DFT results

HSE06 run on N vacancy with 2 H atoms added near the interface between Si3N4 and Si(001), d_int = 2.1 Å (in a-Si3N4, from interface #1) (remark: one site in one model) finished: spin-only total magnetic moment of the supercell, charge state +1 = 0.00 Bohr magnetons
HSE06 run on N vacancy near the SiO2/Al0.25Ga0.75N interface, polar faces of Al0.25Ga0.75N, depth 5.9 Å in Al0.25Ga0.75N, interface 2 = N-polar (000-1) Al0.25Ga0.75N meeting SiO2, 2 Al + 2 Ga nearest neighbours (remark: one site in one model) finished: spin-only total magnetic moment of the supercell, charge state +3 = 0.00 Bohr magnetons, shortest interatomic distance across the vacant site, Al-Ga, for charge state q = +3 = 3.93 Å
HSE06+D3(BJ) run on S_O near the a-HfO2/monolayer MoS2 interface, 1.4 Å from interface 2 in a-HfO2, coordinated by 3 Hf (remark: one site in one model) finished: spin-only total magnetic moment of the supercell, charge state +5 = 1 Bohr magnetons, closest-neighbor bond length of the S atom, to O, charge state +5 = 1.495 Å, IAO partial charge on S (charge state +5) = 1.20 e, highest Hirshfeld atomic spin density, on S, q = +5 = 0.38 Bohr magnetons
HSE06 run on interstitial O near the interface of amorphous HfO2 on amorphous InGaZnO4, 0.0 Å into the amorphous HfO2 from interface 1, bonded to 2 O at charge +2, bonded to 1 Ga + 1 Hf + 1 Zn at charge -2 (remark: one site in one model) finished: spin-only total magnetic moment of the supercell, charge state +1 = 1 Bohr magnetons, shortest bond distance from the O atom, to a neighboring O, charge state +1 = 1.307 Å, IAO partial charge on O (charge state +1) = -0.23 e, highest Hirshfeld atomic spin density, on O, q = +1 = 0.49 Bohr magnetons
HSE06 run on O vacancy with extra NH, near the a-HfO2/a-InGa3Zn2O8 interface, d_int = 0.2 Å (in a-HfO2, from interface #1) (remark: one site in one model; the passivant doesn't stay bonded at the defect) finished: spin-only total magnetic moment of the supercell, charge state +5 = 1 Bohr magnetons, highest Hirshfeld atomic spin density, on N, q = +5 = 0.49 Bohr magnetons
HSE06 run on an adatom of F on free-standing monolayer WSe2 (2H) under 2% biaxial tension (remark: such sites, shapes and spins missed their lab check) finished: spin magnetic moment per supercell, charge state +1 = 0.0 Bohr magnetons, nearest-neighbor distance of the F atom (to Se) in the +1 charge state = 1.75 Å, height of the F atom above the outermost atomic plane (q = +1) = 1.47 Å, q_Bader(F), charge state +1 = -0.61 e, spin magnetic moment per supercell, charge state 0 = 1 Bohr magnetons, nearest-neighbor distance of the F atom (to Se) in the 0 charge state = 1.99 Å
HSE06 run on missing O atom near the interface of noncrystalline SiO2 with the β-Ga2O3(-201) surface, 1.2 Å into the β-Ga2O3 from interface 2, at a site bonded to 3 Ga + 1 Si (remark: one site in one model) finished: spin-only total magnetic moment of the supercell, charge state 0 = 0.00 Bohr magnetons, shortest interatomic distance across the vacant site, Si-Ga, for charge state q = 0 = 2.82 Å
HSE06 run on a Ge vacancy near the interface of SiO2 on Si0.5Ge0.5(001) strained to Si, 9.1 Å into the Si0.5Ge0.5 from interface 2, at a site bonded to 2 Ge + 2 Si (remark: one site in one model) finished: spin-only total magnetic moment of the supercell, charge state 0 = 0.00 Bohr magnetons, shortest interatomic distance across the vacant site, Si-Ge, for charge state q = 0 = 2.85 Å
HSE06 run on one Si atom replacing C in the vicinity of the SiO2/4H-SiC(1-100) interface, at a depth of 0.2 Å in amorphous SiO2 from interface 2, with 1 O and 3 Si nearest neighbors (remark: one site in one model) finished: spin-only total magnetic moment of the supercell, charge state 0 = 0.00 Bohr magnetons, closest-neighbor bond length of the Si atom, to O, charge state 0 = 1.655 Å, IAO partial charge on Si (charge state 0) = 0.36 e
HSE06 run on Si dangling bond backed by N_2O, with added H, in the interface region of Si2N2O on a Si(001) substrate, d_int = 3.4 Å (in a-Si2N2O, from interface #2) (remark: one site in one model) finished: spin-only total magnetic moment of the supercell, charge state 0 = 0.00 Bohr magnetons
HSE06 run on an N dangling bond (backed by three Ga) with added F near the interface of SiO2 on the polar faces of GaN, 1.0 Å into the GaN from interface 2, the N face, (000-1), of GaN against SiO2 (remark: one site in one model) finished: spin-only total magnetic moment of the supercell, charge state 0 = 0.00 Bohr magnetons, closest-neighbor bond length of the F atom, to N, charge state 0 = 1.426 Å, IAO partial charge on F (charge state 0) = -0.18 e
HSE06 run on interfacial O-vacancy–NH complex at the orthorhombic Hf0.5Zr0.5O2(100)/amorphous SiO2 interface, offset 0.3 Å from interface no. 1 toward the interior of the orthorhombic Hf0.5Zr0.5O2 (remark: one site in one model; the passivant doesn't stay bonded at the defect; its depth differs with its charge) finished: spin-only total magnetic moment of the supercell, charge state +3 = 1 Bohr magnetons, highest Hirshfeld atomic spin density, on N, q = +3 = 0.56 Bohr magnetons
HSE06 run on •In≡P2O dangling bond with an added F, near the HfO2/InP(001) interface with In termination, interface 2: InP(001)/HfO2, lower InP face, cation termination, 1.0 Å into InP (remark: one site in one model; the passivant doesn't stay bonded at the defect; the defect moves or rebonds away from this site; its depth differs with its charge) finished: spin-only total magnetic moment of the supercell, charge state +2 = 0.00 Bohr magnetons, closest-neighbor bond length of the F atom, to Hf, charge state +2 = 2.122 Å, IAO partial charge on F (charge state +2) = -0.54 e
HSE06 run on substitutional Ni on the W site with an adjacent H adatom in freestanding single-layer 2H-WS2 (remark: the spin is unsure; such sites, shapes and spins missed their lab check) finished: spin magnetic moment per supercell, charge state 0 = 3 Bohr magnetons, spin magnetic moment per supercell, charge state -1 = 0.0 Bohr magnetons
HSE06 run on Sb_S defect in a free-standing GaS monolayer (remark: such sites, shapes and spins missed their lab check) finished: spin magnetic moment per supercell, charge state +1 = 0.0 Bohr magnetons, nearest-neighbor distance of the Sb atom (to Ga) in the +1 charge state = 2.47 Å, q_Bader(Sb), charge state +1 = -0.47 e, spin magnetic moment per supercell, charge state 0 = 1 Bohr magnetons, nearest-neighbor distance of the Sb atom (to Ga) in the 0 charge state = 2.57 Å, q_Bader(Sb), charge state 0 = -0.24 e
HSE06 run on vacant O site near the junction of GeO2 with the (110) surface of Ge, 5.2 Å from interface 1 in a-GeO2, coordinated by 2 Ge (remark: one site in one model) finished: spin-only total magnetic moment of the supercell, charge state +2 = 0.00 Bohr magnetons, nearest Ge–Ge spacing across the vacancy for q = +2 = 5.90 Å